the PtCu₄ (110) surface (I4/mmm, no. 139) (thickness t = 7.7 Å) was studied in optB88-vdW, where its work function equals 5.26 eV. The point defect Mn_Ni (site 2 of 3) in IrCo₁₀Ni₃ (P3m1, no. 156) (x_Mn = 16.7%) was studied in DFT-PBEsol, where its density of states within about 0.4 eV of the Fermi level equals 1.057 states/eV per atom, its spin polarisation near the Fermi level equals -43.02 %, its net spin moment of the cell equals 34.65 μB and its largest spin moment on one atom equals 1.761 μB. The neutral point defect V_Pt in ZrPtGa₂ (Pnma, no. 62) (32-site supercell, all Δμ = 0 relative to the elemental phases) was studied in SOGGA11 (remark: doubtful: it includes the strain energy of another functional's geometry), where its defect formation energy equals 2.15 eV. the Pt₅Cu₄ (100) surface (I4/mmm, no. 139) (thickness t = 8.1 Å) was studied in r2SCAN+D3(BJ)-ATM, where its density of states within about 0.2 eV of the Fermi level equals 1.031 states/eV per atom. The (001) surface of MoNi2 (I4/mmm) (16.1 Å film) was studied in DFT-r2SCAN, where its density of states within about 0.2 eV of the Fermi level equals 0.998 states/eV per atom. Within DFT-HSE06, the (11-20) surface of Ca2BiSb (R3m) (4.9 Å film) is found to have a calculated smallest direct gap of 0.770 eV. The neutral point defect V_Cu (site 2 of 2) in Ba₂Cu₃O₅ (Cmmm, no. 65) (50-site supercell, all Δμ = 0 relative to the elemental phases) was studied in DFT-r2SCAN, where its defect formation energy equals 1.27 eV. Ti₄MoWCr₆ (I4/mmm, no. 139) was studied in PBEsol+SOC (remark: doubtful: it includes the strain energy of another functional's geometry), where its energy of mixing from Ti2WCr3 and Ti2MoCr3 in the P4/mmm structure equals -11.92 meV/atom. Fe₄Pd₃Ni (C2/m, no. 12) was studied in SevenNet-0 (machine-learned potential), where its energy of formation equals -0.03 eV per atom. the Cs₂CeI₆ (111) surface (Fm3̄m, no. 225) (thickness t = 6.8 Å) was studied in HSEsol, where its electron affinity equals 4.53 eV. the Co₂AuCu₃Sn₆ (112̄0) surface (P312, no. 149) (thickness t = 10.6 Å) was studied in rMS-RPBEl, where its work function equals 4.23 eV. The (10-10) surface of Na3Ba3As2Bi (P-62m) (7.1 Å film) was studied in DFT-HSE06, where its surface energy equals 0.53 J/m².